MgSrGe2 in Pnma by DFT-r2SCAN => interband imaginary permittivity ε″ at 3 eV 19, interband imaginary permittivity ε″ at 5 eV 6.9
C10H18O4Pb in P-1 by r²SCAN+rVV10 => C 2p electron count per atom (filled states) 2.9, occupied C 2p band center relative to the valence band maximum -4.40 eV, O 2p electron count per atom (filled states) 4.7, occupied O 2p band center relative to the valence band maximum -3.05 eV